{"formula": "cleavage of the Si–O bond in the Hf silicate model cluster SiF3-OHf(OH)3 by aqueous HF2⁻", "case": "associative pathway, 3 additional explicit waters, etchant concentration 1 mol/L", "xc": "ωB97M-V/SMD//B3LYP-D4", "remark": "this method missed its lab check; includes the metal's uptake of water; the metal may hold too few waters; forms with a further bridge, which can be much lower, were left out", "electronic energy of the adduct (third intermediate) referenced to the infinitely separated reactants [kJ/mol]": -192.4, "E_el(TS4, Si–O cleavage) − E_el(separated reactants) [kJ/mol]": -122.6, "electronic energy of the product complex relative to the isolated reactants [kJ/mol]": -175.3}
{"formula": "the aqueous cleavage of the Zr-O bond of Zr(OH)3-OZr(OH)3 (a cluster model of ZrO2) by H3PO4", "case": "no further explicit waters, etchant at 1 mol/L, a path on which the metal first binds the new group", "xc": "ωB97M-V/SMD//B3LYP-D4", "remark": "this method missed its lab check; includes the metal's uptake of water; the metal may hold too few waters; forms with a further bridge, which can be much lower, were left out", "relative electronic energy of the third intermediate, uncleaved bond and a newly bound group other than H2O on the metal, referenced to the infinitely separated reactants [kJ/mol]": -120.3, "electronic energy of the fourth transition state relative to the separated reactants (Zr-O forms) [kJ/mol]": -109.0, "electronic energy of the fourth intermediate relative to the separated reactants (with the bond whole and a new group other than water on the metal) [kJ/mol]": -149.1, "electronic energy of TS5 (Zr–O bond cleavage) relative to the separated reactants [kJ/mol]": -106.8, "electronic energy of the product complex relative to the isolated reactants [kJ/mol]": -107.2}
{"formula": "the aqueous cleavage of the Ge-N bond of GeF3-NHGe(OH)3 (a cluster model of the oxidised surface of a nitride of Ge) by HF", "case": "3 further explicit waters, etchant at 1 mol/L, associative path", "xc": "ωB97M-V/SMD//B3LYP-D4", "remark": "this method missed its lab check", "electronic energy of the adduct (third intermediate) referenced to the infinitely separated reactants [kJ/mol]": -97.3, "electronic energy of the fourth transition state relative to the separated reactants (Ge-F forms and H transfer) [kJ/mol]": -87.9, "electronic energy of INT4 (adduct) relative to the separated reactants [kJ/mol]": -146.8, "electronic energy of TS5 (Ge–N bond cleavage) relative to the separated reactants [kJ/mol]": -98.1, "electronic energy of the product complex relative to the isolated reactants [kJ/mol]": -142.8}
{"formula": "H2PO4⁻-mediated Si–N bond breaking in the Si(NH2)2F-N(SiH3)2 cluster model of silicon nitride in water", "case": "associative pathway, 3 additional explicit waters, etchant concentration 1 mol/L", "xc": "ωB97M-V/SMD//B3LYP-D4", "remark": "this method missed its lab check", "electronic energy of the adduct (third intermediate) referenced to the infinitely separated reactants [kJ/mol]": -148.7, "ΔE_elec of hydrogen-transfer TS4 relative to infinitely separated reactants [kJ/mol]": -110.7, "electronic energy of INT4 (adduct) relative to the separated reactants [kJ/mol]": -120.9, "electronic energy of TS5 (Si–N bond cleavage) relative to the separated reactants [kJ/mol]": -97.7, "electronic energy of the product complex relative to the isolated reactants [kJ/mol]": -133.7}